Simulation summary

* MgHfTiAg [P4mm]: PET-MAD-S 1.6 (machine-learned potential) formation energy -0.04 eV per atom